Simulation summary

clean W(110), reaction Mo(NtBu)2(NMe2)2 → Mo(NtBu)(NMe2)2* + NtBu* (Mo(NtBu)2(NMe2)2 = bis(tert-butylimido)bis(dimethylamido)molybdenum) at a full inhibitor layer of butylphosphonic acid (bound by BuPO3H2 → PC4H10O3* + ½ H2; 5.4 per nm²), 1.48 nm² of surface per supercell; r2SCAN+rVV10 (remark: not checked against measurements; a structure isn't fully relaxed; a surface atom is drawn up, over an unknown barrier; its electronic state is in doubt; the inhibitors move aside, over an unknown barrier; the top may be a constrained point on the way into the layer); transition-state energy (relative to the separated reactants): 10.65 eV; shift of the transition-state energy by the inhibitor (inhibited less uninhibited surface, each at its best site): 15.82 eV
amorphous phase of ZrO₂, reaction Zr-O + H2O → Zr-OH + H-O of one molecule with one Zr-O bond, bond selected as typical, Zr–O distance 2.02 Å, first shell of 7 O for the attacked Zr and 3 Zr for the leaving O, Zr–O–Zr angles involving the bond 107°, 145°; r2SCAN on r2SCAN+rVV10 geometries (remark: barely checked against measurements; a learned potential made the glass; other bonds change too; probably about 0.2 eV too low, to judge by coupled cluster on molecules; the search is unsure in glasses with a metal; the attacked bond doesn't fully break); transition-state energy (relative to the free gas and the empty glass): 1.59 eV
a-SiO₂ slab with 4.1 surface OH per nm², reaction [C7H17NO2Si]H* + Ru(EtCp)2 → [C7H17NO2Si]Ru(EtCp)* + EtCpH (Ru(EtCp)2 = bis(ethylcyclopentadienyl)ruthenium) at a full inhibitor layer of (3-aminopropyl)triethoxysilane (bound by APTES + H* → SiC7H18NO2* + C2H6O; 1.4 per nm²), less one molecule per cell,, 1.45 nm² of surface per supercell; ωB97M-V//r2SCAN+rVV10 (remark: not checked against measurements; an unconfirmed saddle; one patch of a glass that a learned potential made; the slab has a lower form); transition-state energy (relative to the separated reactants): 2.16 eV; activation barrier (from the adsorbed state): 3.46 eV
clean Ru(0001), reaction [C5H14NSi]* + RuCpEt(CO)2 → Et* + [C5H14NSi]Ru(C5H5)(CO)2* (RuCpEt(CO)2 = dicarbonyl(cyclopentadienyl)(ethyl)ruthenium) at a full inhibitor layer of (dimethylamino)trimethylsilane (bound by SiMe3(NMe2) → SiC5H14N* + ½ H2; 1.9 per nm²), 1.57 nm² of surface per supercell; r2SCAN+rVV10 (remark: not checked against measurements; from a constrained structure, not a true saddle); transition-state energy (relative to the separated reactants): 2.83 eV; activation barrier (from the adsorbed state): 3.41 eV
bare TiN(100), reaction [CH3S]* + MoCl5 → Cl* + [CH3S]MoCl4 at a full inhibitor layer of methanethiol (bound by MeSH → CH3S* + ½ H2; 6.2 per nm²), 1.78 nm² cell; optB88-vdW//r2SCAN+rVV10 (remark: not checked against measurements; from a constrained structure, not a true saddle); transition-state energy (relative to the separated reactants): -0.40 eV
amorphous TiO2 with 4.1 OH per nm², reaction O-H* + Hf(NMe2)4 → O-Hf(NMe2)3* + HNMe2 (Hf(NMe2)4 = tetrakis(dimethylamido)hafnium) at a full inhibitor layer of aniline (bound by aniline + OH* → C6H6N* + H2O; 2.7 per nm²), 1.46 nm² cell; rev-vdW-DF2//r2SCAN+rVV10 (remark: not checked against measurements; one patch of a glass that a learned potential made); transition-state energy (relative to the separated reactants): -0.89 eV; activation barrier (from the adsorbed state): 1.03 eV; shift of the transition-state energy by the inhibitor (inhibited less uninhibited surface, each at its best site): 0.88 eV
a-Al₂O₃ slab with 7.2 surface OH per nm², reaction Mo(CO)6 → Mo(CO)5* + CO at a full inhibitor layer of acetic acid (bound by AcOH + OH* → C2H3O2* + H2O; 5.4 per nm²), 1.11 nm² of surface per supercell; ωB97M-V//r2SCAN+rVV10 (remark: not checked against measurements; a surface atom is drawn up, over an unknown barrier; an unconfirmed saddle; one patch of a glass that a learned potential made; the reference layer relaxed to a lower form; the slab has a lower form); transition-state energy (relative to the separated reactants): 1.97 eV; activation barrier (from the adsorbed state): 2.61 eV
a-Si₃N₄ with an areal density of 4.3 per nm² for NH₂ and 4.3 per nm² for NH, reaction N-H* + MoO2(acac)2 → N-MoO2(acac)* + Hacac (MoO2(acac)2 = bis(acetylacetonato)dioxomolybdenum) at a full inhibitor layer of acetylacetone (enol) (bound by Hacac + NH2* → C5H7O2* + NH3; 3.4 per nm²), less one molecule per cell,, 1.16 nm² of surface per supercell; r2SCAN+rVV10 (remark: not checked against measurements; its edge-sharing tetrahedra may be unusually reactive; one patch of a glass that a learned potential made; the slab has a lower form); transition-state energy (relative to the separated reactants): 1.07 eV; shift of the transition-state energy by the inhibitor (inhibited less uninhibited surface, each at its best site): 1.56 eV; reaction energy (from the separated reactants to the adsorbed products): 0.03 eV; reaction energy (from the separated reactants to the separated products): 0.39 eV
amorphous HfO2 with 6.7 OH per nm², reaction O-H* + HfI4 → O-HfI3* + HI at a full inhibitor layer of acetylacetone (enol) (bound by Hacac + OH* → C5H7O2* + H2O; 3.3 per nm²), less one molecule per cell,, 1.19 nm² cell; rev-vdW-DF2//r2SCAN+rVV10 (remark: not checked against measurements; an unconfirmed saddle; one patch of a glass that a learned potential made); transition-state energy (relative to the separated reactants): 0.18 eV; activation barrier (from the adsorbed state): 1.13 eV; shift of the transition-state energy by the inhibitor (inhibited less uninhibited surface, each at its best site): 1.90 eV
clean Mo(110), reaction Mo(NtBu)2(NMe2)2 → Mo(NtBu)(NMe2)2* + NtBu* (Mo(NtBu)2(NMe2)2 = bis(tert-butylimido)bis(dimethylamido)molybdenum) at a full inhibitor layer of aniline (bound by aniline → C6H6N* + ½ H2; 2.6 per nm²), less one molecule per cell,, 1.54 nm² of surface per supercell; r2SCAN+rVV10 (remark: not checked against measurements); transition-state energy (relative to the separated reactants): 0.46 eV; activation barrier (from the adsorbed state): 1.61 eV; shift of the transition-state energy by the inhibitor (inhibited less uninhibited surface, each at its best site): 5.29 eV; reaction energy (from the separated reactants to the adsorbed products): 0.36 eV
clean Cu(111), reaction [C6H6N]* + TaCl5 → Cl* + [C6H6N]TaCl4 at a full inhibitor layer of aniline (bound by aniline → C6H6N* + ½ H2; 5.4 per nm²), less one molecule per cell,, 1.48 nm² of surface per supercell; optB88-vdW//r2SCAN+rVV10 (remark: not checked against measurements; a higher saddle may lie on the way; a lower path may exist; an unconfirmed saddle); transition-state energy (relative to the separated reactants): 1.83 eV; activation barrier (from the adsorbed state): 2.46 eV